First-principles data

LiNbO3-type zinc metagermanate by r²SCAN → DOS effective mass of electrons m_de 0.26 mₑ, effective electron mass m_n* in the direction of lowest mass 0.26 mₑ, electron effective mass in the heaviest direction 0.27 mₑ, energy separation to the next conduction band at the CBM 3.79 eV, hole density-of-states effective mass 6.18 mₑ, effective hole mass m_h* along the direction of smallest mass 2.54 mₑ
TcScB2 (No. 62) by PBEsol, Reuss's bound at 300 K → PBEsol-calculated K_Reuss at 300 K 211.2 GPa
AuLi5O4 (No. 12) by r²SCAN → magnetic moment per atom 0.00 μ_B/atom
ordered In0.5Ga0.5Te (No. 140) by HSE06+D3 → calculated band gap 0.00 eV
In4PtPd3 (No. 229) by r²SCAN → hyperbolic window width ΔE 0.00 eV, chroma √(a*² + b*²) 3, L* value 74, a* 3, b* (yellowness/blueness) 2, lowest plasma energy ħω_p over all polarisations 7.37 eV
Suzuki-type MgLi6Br8 by DD-RSH-CAM with spin-orbit coupling → calculated band gap 7.40 eV
strontium indate (SrIn2O4) (No. 227) by r²SCAN → highest zone-centre vibrational wavenumber excluding the longitudinal-optical (LO) shift 599 cm⁻¹, frequency ω of the phonon with the highest infrared intensity 338 cm⁻¹, strongest IR peak intensity normalized to the sum of all IR intensities 77 %, IR intensity of the strongest mode 3139 km/mol per formula unit, volume-normalized sum of all IR mode intensities 38.40 km/mol per Å³
thallium fluoride (TlF) (No. 225) by HSE → calculated smallest direct gap 3.02 eV
Sc2BeC2 (I4/mmm) by r²SCAN+rVV10 → cell volume per atom 12.6 A^3/atom
Ir2Os4ReLi (No. 187) by r²SCAN → magnetic moment per atom 0.00 μ_B/atom
Al3Co2Na5O10 (No. 12) by r²SCAN+rVV10 → D_calc 4.25 g/cm3, energy above the convex hull of competing phases 3 meV/atom, E_coh per atom 5.12 eV atom⁻¹
ZrNiAl-type SnPdLa by GGA-PBEsol → Allen–Dynes logarithmic average frequency 10.7 meV, twice the first moment of the Eliashberg function α²F(ω) 23 meV²
GaMg2 (No. 62) by r²SCAN, for the best-conducting or the mean polarisation → lowest plasmon energy (best-conducting or mean polarization) 12.74 eV
Pb3O2Br2 (No. 62) by r²SCAN+rVV10 → DOS effective mass of electrons m_de 0.97 mₑ, effective electron mass m_n* in the direction of lowest mass 0.21 mₑ, electron effective mass in the heaviest direction 3.89 mₑ, energy separation to the next conduction band at the CBM 0.33 eV, hole density-of-states effective mass 8.35 mₑ, effective hole mass m_h* along the direction of smallest mass 1.87 mₑ
MgAuGa (P-62m) by r²SCAN → α_sol (flat surface) 28 %, Q_LSP (−ε′/ε″) at 350 nm 1.11, reflectance at 350 nm 69 %, visible light transmittance of a film 10 nm thick 23 %, difference in reflectivity between polarization directions at a wavelength of 350 nm 3 points
Ir2BaP2 (No. 139) by r²SCAN → Drude plasma frequency calculated with r2SCAN 4.33 eV, line resistivity at 8 nm linewidth and 300 K (square cross-section, r2SCAN) 52.0 μΩ·cm, phonon contribution to the resistivity at 77 K (Ziman formula, r2SCAN meta-GGA) 6.08 μΩ·cm, phonon-limited (1/ρ)(dρ/dT) at T = 300 K 0.37 % per K, electron transport lifetime τ_tr at 300 K (Drude model, r2SCAN) 7.0 fs, resistivity anisotropy ρ_max/ρ_min (r2SCAN) 1.12
Fe3U3Sb4 (No. 220) by GGA-PBEsol → E_f -0.26 eV atom⁻¹
ZrTiS6 (Pm) by r²SCAN+rVV10 → cell volume per atom 19.8 A^3/atom
ZrVO7P (No. 2) by r²SCAN → D_calc 2.70 g/cm3, energy above the convex hull of competing phases 1 meV/atom, E_coh per atom 6.24 eV atom⁻¹
Ta3MgH4 (No. 12) by r²SCAN → D_calc 11.31 g/cm3, energy above the convex hull of competing phases 152 meV/atom, E_coh per atom 4.44 eV atom⁻¹, density of states at the Fermi level 0.27 per eV per atom
Cu2CrSnS4 (I-42m) by r²SCAN+rVV10 → magnetic moment per atom 0.00 μ_B/atom
GaZn2SbSe2 (No. 156) by r²SCAN+rVV10 → hot-electron cooling rate via polar phonon emission 0.332 eV/ps, hot-electron scattering time for polar LO-phonon emission 55.5 fs, m_e* (hot electrons) 0.138 mₑ, hot-hole −dE/dt from polar LO-phonon emission 0.631 eV/ps, hot-hole polar optical phonon emission time 29.8 fs, hot-hole effective mass 0.540 mₑ
InLuKF7 (No. 38) by r²SCAN → cell volume per atom 15.5 A^3/atom
Pb2Li4Si3O12 (No. 167) by DD-r²SCANH with spin-orbit coupling → calculated band gap 4.72 eV